DFT results

[HSE06] near-interface V_As plus F for Al2O3 on Ga-terminated GaAs(001), 1.7 Å into the GaAs from interface 1, the upper cation-terminated (001) face of GaAs against Al2O3 (remark: one site in one model; this method missed its lab check): isotropic 69Ga hyperfine parameter at the most spin-polarized atom in charge state +1 = 3296.2 MHz
[HSE06] N vacancy near the interface of a Si3N4 layer on the polar faces of GaN, 0.8 Å into the GaN from interface 2, the N face, (000-1), of GaN against Si3N4, at a site bonded to 3 Ga + 1 Si (remark: one site in one model; this method missed its lab check): isotropic 69Ga hyperfine parameter at the most spin-polarized atom in charge state -2 = 1837.2 MHz
[HSE06] (V_O + H) near the interface of β-Ga2O3(-201) with overlying amorphous Al2O3, 3.3 Å into the β-Ga2O3 from interface 1 (remark: one site in one model; the passivant doesn't stay bonded at the defect; this method missed its lab check): isotropic 69Ga hyperfine parameter at the most spin-polarized atom in charge state +2 = 2903.5 MHz
[HSE06] an O vacancy with added H near the interface of Al2O3 on GaN(0001), 1.1 Å into the amorphous Al2O3 from interface 1, the Ga face, (0001), of GaN against Al2O3 (remark: one site in one model; the passivant doesn't stay bonded at the defect; this method missed its lab check): isotropic 69Ga hyperfine parameter at the most spin-polarized atom in charge state +2 = 1659.4 MHz